Simulation summary

We ran DFT (r2SCAN) on Tl₃NpF₈ (space group Pm3̄m, #221) and found that its unsigned on-site spin magnetic moment (Np, w/ SOC) is 1.72 μB.

When KNpH₂F₈ (space group P1̄, #2) is calculated with r²SCAN+rVV10, the unsigned on-site spin magnetic moment (Np, w/ SOC) is 1.64 μB and the total spin moment (SOC included) is 1.90 μB per formula unit.

We ran r²SCAN+rVV10 on Na₂LaPaSe₄ (space group P2/m, #10) and found that its unsigned on-site spin magnetic moment (Pa, w/ SOC) is 1.25 μB.

We ran DFT (r2SCAN) on Cs₂CrTe₃O₁₂ (space group R3̄m, #166) and found that its unsigned on-site spin magnetic moment (Cr, w/ SOC) is 1.64 μB.

We ran r²SCAN+U+rVV10 on K₂MnI₂Br₂ (space group C2/m, #12) and found that its unsigned on-site spin magnetic moment (Mn, w/ SOC) is 4.50 μB.

We ran DFT (r2SCAN) on RaLa₂FeS₅ (space group I4/mcm, #140) and found that its unsigned on-site spin magnetic moment (Fe, w/ SOC) is 3.25 μB.

When HfCoPt₂ (space group I4/mmm, #139) is calculated with DFT (r2SCAN), the unsigned on-site spin magnetic moment (Co, w/ SOC) is 1.90 μB and the total spin moment (SOC included) is 1.79 μB per formula unit.

We ran DFT (r2SCAN) on FeNi₄Ir₂ (space group C2/m, #12) and found that its unsigned on-site spin magnetic moment (Fe, w/ SOC) is 3.09 μB, its unsigned on-site spin magnetic moment (Ni, w/ SOC) is 0.78 μB, its unsigned on-site spin magnetic moment (Ir, w/ SOC) is 0.55 μB and its total spin moment (SOC included) is 7.00 μB per formula unit.

We ran DFT (r2SCAN) on VRuIrGa (space group F-43m) and found that its unsigned on-site spin magnetic moment (V, w/ SOC) is 1.03 μB and its total spin moment (SOC included) is 1.00 μB per formula unit.

When CrPt₁₂Al₃ (space group P4/mmm, #123) is calculated with DFT (r2SCAN), the unsigned on-site spin magnetic moment (Cr, w/ SOC) is 3.11 μB.

When LiPaICl₄ (space group C2/m, #12) is calculated with r²SCAN+rVV10, the unsigned on-site spin magnetic moment (Pa, w/ SOC) is 0.84 μB.

We ran DFT (r2SCAN) on Ba₂RuIr₃O₁₂ (space group Cm, #8) and found that its unsigned on-site spin magnetic moment (Ru, w/ SOC) is 1.20 μB.

We ran DFT (r2SCAN) on Ni₅Rh₂Ir (space group I4/mmm, #139) and found that its unsigned on-site spin magnetic moment (Rh, w/ SOC) is 0.69 μB, its unsigned on-site spin magnetic moment (Ir, w/ SOC) is 0.50 μB and its total spin moment (SOC included) is 5.73 μB per formula unit.

We ran DFT (r2SCAN) on CoRhPt (space group I4mm, #107) and found that its unsigned on-site spin magnetic moment (Co, w/ SOC) is 2.28 μB, its unsigned on-site spin magnetic moment (Rh, w/ SOC) is 0.92 μB, its unsigned on-site spin magnetic moment (Pt, w/ SOC) is 0.37 μB and its total spin moment (SOC included) is 3.44 μB per formula unit.

When V₂Pd₈Sb (space group C2/m, #12) is calculated with DFT (r2SCAN), the unsigned on-site spin magnetic moment (V, w/ SOC) is 1.72 μB.

We ran r²SCAN+rVV10 on Rb₂Cu₂PuSe₄ (space group C2/m, #12) and found that its unsigned on-site spin magnetic moment (Pu, w/ SOC) is 4.14 μB.

We ran r²SCAN+rVV10 on K₂ScNpS₄ (space group P2/m, #10) and found that its unsigned on-site spin magnetic moment (Np, w/ SOC) is 3.40 μB and its total spin moment (SOC included) is 3.87 μB per formula unit.

We ran r²SCAN+U on Ac₂CoSnO₆ (space group C2/m, #12) and found that its unsigned on-site spin magnetic moment (Co, w/ SOC) is 2.61 μB.

When MgCrIr₄Ga₂ (space group P4/mmm, #123) is calculated with DFT (r2SCAN), the unsigned on-site spin magnetic moment (Cr, w/ SOC) is 2.51 μB.

We ran r²SCAN+U on SnVF₅ (space group Immm, #71) and found that its unsigned on-site spin magnetic moment (V, w/ SOC) is 1.52 μB.

We ran r²SCAN+rVV10 on OsNF₃ (space group Cmcm, #63) and found that its unsigned on-site spin magnetic moment (Os, w/ SOC) is 0.16 μB and its unsigned on-site spin magnetic moment (N, w/ SOC) is 0.04 μB.

We ran r²SCAN+U+rVV10 on Na₂TlVBr₆ (space group P1, #1) and found that its unsigned on-site spin magnetic moment (V, w/ SOC) is 1.87 μB and its total spin moment (SOC included) is 2.00 μB per formula unit.

We ran r²SCAN+U on MgCrPuO₆ (space group P3̄1c, #163) and found that its unsigned on-site spin magnetic moment (Cr, w/ SOC) is 2.13 μB, its unsigned on-site spin magnetic moment (Pu, w/ SOC) is 1.88 μB, its unsigned on-site spin magnetic moment (O, w/ SOC) is 0.15 μB and its total spin moment (SOC included) is 3.92 μB per formula unit.

We ran DFT (r2SCAN) on Li4CePu3S8 (space group R-3m) and found that its unsigned on-site spin magnetic moment (Ce, w/ SOC) is 0.98 μB and its unsigned on-site spin magnetic moment (Pu, w/ SOC) is 4.55 μB.

When MgPdCm₂O₆ (space group P2₁/c, #14) is calculated with DFT (r2SCAN), the magnitude of the Cm spin magnetic moment with spin-orbit coupling is 6.19 μB.

We ran DFT (r2SCAN) on TaFeRhIr (space group I4̄m2, #119) and found that its unsigned on-site spin magnetic moment (Fe, w/ SOC) is 3.05 μB.

When MnTa₂Se₅ (space group Cmcm, #63) is calculated with r²SCAN+rVV10, the unsigned on-site spin magnetic moment (Mn, w/ SOC) is 3.61 μB, the unsigned on-site spin magnetic moment (Ta, w/ SOC) is 0.30 μB and the total spin moment (SOC included) is 3.08 μB per formula unit.

When Cs₂AcF₆ (space group P6̄2m, #189) is calculated with DFT (r2SCAN), the unsigned on-site spin magnetic moment (F, w/ SOC) is 0.15 μB and the total spin moment (SOC included) is 0.97 μB per formula unit.

We ran DFT (r2SCAN) on NaAmIrH6 (space group F-43m) and found that its unsigned on-site spin magnetic moment (Am, w/ SOC) is 6.07 μB and its total spin moment (SOC included) is 6.86 μB per formula unit.

We ran r²SCAN+rVV10 on AgCr₂Te₄ (space group Fd3̄m, #227) and found that its unsigned on-site spin magnetic moment (Cr, w/ SOC) is 3.12 μB, its unsigned on-site spin magnetic moment (Te, w/ SOC) is 0.16 μB and its total spin moment (SOC included) is 5.68 μB per formula unit.

When RbWOBr₄ (space group C2/m, #12) is calculated with r²SCAN+U+rVV10, the unsigned on-site spin magnetic moment (W, w/ SOC) is 0.44 μB.

When W5CrIr6 (space group Immm) is calculated with DFT (r2SCAN), the unsigned on-site spin magnetic moment (Cr, w/ SOC) is 2.05 μB.